When a neutral platinum monovacancy (site 3 of 3) in Ga₃PdPt₄Sr₂ (P4̄m2, #115) (30-site supercell) is calculated with AM05, the density of states N(E) averaged over approximately EF ± 0.4 eV is 0.441 states/eV per atom. We ran HSE06 hybrid DFT on palladium on the nickel site in GaNi₂Si (P4/mmm, #123) (1 out of 16) and found that its density of states N(E) averaged over approximately EF ± 0.4 eV is 0.184 states/eV per atom. We ran r2SCAN meta-GGA on InBi (indium bismuthide) (P2/m, #10) and found that its density of states N(E) averaged over approximately EF ± 0.4 eV is 0.490 states/eV per atom. We ran HSE12 on GaIr₆Ru (P4/mmm, #123) and found that its density of states N(E) averaged over approximately EF ± 0.4 eV is 0.377 states/eV per atom. When antimony on the tin site in Co₂MgSn (P4/mmm, #123) (1 out of 8) is calculated with vdW-DF3-opt1, the density of states N(E) averaged over approximately EF ± 0.4 eV is 0.674 states/eV per atom. When Pd7WAl16 (P4/mmm) (far pair) is calculated with HSE03, the density of states N(E) averaged over approximately EF ± 0.4 eV is 0.360 states/eV per atom. We ran r2SCAN meta-GGA on Hf₃Nb₃Si₂ (R3̄, #148) and found that its density of states N(E) averaged over approximately EF ± 0.4 eV is 0.930 states/eV per atom. We ran DFT (PBEsol) on Ru2Co2Cu4Al7Cd (I4mm) (far pair) and found that its density of states N(E) averaged over approximately EF ± 0.4 eV is 0.343 states/eV per atom. When famatinite Cu3SbS4 (I-42m) is calculated with BEEF-vdW, the density of states N(E) averaged over approximately EF ± 0.4 eV is 0.375 states/eV per atom. We ran HSE06 hybrid DFT on AuNbRh (I4mm, #107) and found that its density of states N(E) averaged over approximately EF ± 0.4 eV is 0.434 states/eV per atom. When a neutral nickel monovacancy (site 1 of 4) in Ge₂MgNi₉ (P4/mmm, #123) (48-site supercell) is calculated with DFT (PBEsol), the density of states N(E) averaged over approximately EF ± 0.4 eV is 0.994 states/eV per atom, the spin polarisation in the vicinity of the Fermi level is -13.97 % and the largest single-site spin moment (m_max) is 0.270 μB. When TiSnS3Se (Imm2) is calculated with DFT (PBEsol), the density of states N(E) averaged over approximately EF ± 0.4 eV is 0.282 states/eV per atom. When Ag₄Se₈Sn₃ (R3̄m, #166) is calculated with DFT-LDA, the density of states N(E) averaged over approximately EF ± 0.4 eV is 0.320 states/eV per atom. We ran DFT (PBEsol) on tantalum on the vanadium site in AlPd₉V₂ (P4/mmm, #123) (1 out of 8) and found that its density of states N(E) averaged over approximately EF ± 0.4 eV is 0.749 states/eV per atom, its spin polarisation in the vicinity of the Fermi level is 53.16 %, its cell spin magnetic moment is 5.25 μB and its largest single-site spin moment (m_max) is 0.992 μB. We ran r2SCAN meta-GGA on Zr substituting for Hf in Mg2HfIn (P4/mmm) (1 in 8) and found that its density of states N(E) averaged over approximately EF ± 0.4 eV is 0.421 states/eV per atom. We ran OFR2 on silver on the tungsten site in WP₂ (tungsten diphosphide) (Cmc2₁, #36) (with 8.33% silver) (remark: doubtful: the average over energy may be far from the value at the Fermi level itself, and can even change the other way) and found that its density of states N(E) averaged over approximately EF ± 0.4 eV is 0.235 states/eV per atom. When tantalum on the molybdenum site (site 4 of 4) in ordered MoGe₀.₇₅Si₁.₂₅ (P4mm, #99) (1 out of 16) is calculated with DFT-LDA, the density of states N(E) averaged over approximately EF ± 0.4 eV is 0.206 states/eV per atom. When cadmium on the copper site in Cu₂LaO₄ (I4₁/a, #88) (1 out of 8) is calculated with DFT (PBEsol), the density of states N(E) averaged over approximately EF ± 0.4 eV is 0.325 states/eV per atom, the spin polarisation in the vicinity of the Fermi level is 10.21 %, the cell spin magnetic moment is 2.767 μB and the largest single-site spin moment (m_max) is 0.377 μB. When rhenium on the iridium site in rutile iridium oxide (1 out of 8) is calculated with r2SCAN meta-GGA, the density of states N(E) averaged over approximately EF ± 0.4 eV is 0.423 states/eV per atom, the spin polarisation in the vicinity of the Fermi level is 1.00 % and the largest single-site spin moment (m_max) is 0.753 μB. When a neutral indium monovacancy (site 1 of 3) in AuIn₈Y₂ (P4/mmm, #123) (33-site supercell) is calculated with r²SCAN+D3(BJ)-ATM, the density of states N(E) averaged over approximately EF ± 0.4 eV is 0.371 states/eV per atom. When HfMg₂Rh₄Zr (P4/mmm, #123) is calculated with r2SCAN meta-GGA, the density of states N(E) averaged over approximately EF ± 0.4 eV is 0.282 states/eV per atom. We ran DFT-LDA on delta′-Ti2N (I41/amd) and found that its density of states N(E) averaged over approximately EF ± 0.4 eV is 0.495 states/eV per atom. When Ti substituting for Ta in rock-salt TaC (Fm-3m) (1 in 27) is calculated with DFT (PBEsol), the density of states N(E) averaged over approximately EF ± 0.4 eV is 0.306 states/eV per atom. We ran r2SCAN meta-GGA on a neutral lutetium monovacancy in Lu₃Pd₄ (R3̄, #148) (28-site supercell) and found that its density of states N(E) averaged over approximately EF ± 0.4 eV is 0.414 states/eV per atom. When Mg3Al13 (Amm2) is calculated with rSCAN (remark: doubtful: the k-mesh, or the interpolation on it, may be too coarse), the density of states N(E) averaged over approximately EF ± 0.4 eV is 0.310 states/eV per atom. When zirconium on the chromium site in C11b AlCr₂ (1 out of 18) is calculated with r²SCAN-L, the density of states N(E) averaged over approximately EF ± 0.4 eV is 0.790 states/eV per atom. We ran MS1 on Ti2InN (P63/mmc) and found that its density of states N(E) averaged over approximately EF ± 0.4 eV is 0.492 states/eV per atom. We ran SCAN+rVV10 on OPdTi₂Zr (I4/mcm, #140) and found that its density of states N(E) averaged over approximately EF ± 0.4 eV is 0.756 states/eV per atom. When aluminum on the vanadium site (site 1 of 2) in S₈TaV₂W (Pmm2, #25) (1 out of 4) is calculated with r²SCAN+rVV10, the density of states N(E) averaged over approximately EF ± 0.4 eV is 0.321 states/eV per atom, the spin polarisation in the vicinity of the Fermi level is 1.21 % and the largest single-site spin moment (m_max) is 1.333 μB. When molybdenum on the titanium site in Sn₄TaTi (I4/mcm, #140) (1 out of 4) is calculated with r²SCAN+SOC, the density of states N(E) averaged over approximately EF ± 0.4 eV is 0.577 states/eV per atom. We ran optB88-vdW on Ag₂NbPd₅ (I4/mmm, #139) and found that its density of states N(E) averaged over approximately EF ± 0.4 eV is 0.493 states/eV per atom. When a neutral palladium monovacancy (site 3 of 5) in MgPd₁₂Sc₃ (P4/mmm, #123) (32-site supercell) is calculated with r2SCAN meta-GGA, the density of states N(E) averaged over approximately EF ± 0.4 eV is 0.667 states/eV per atom.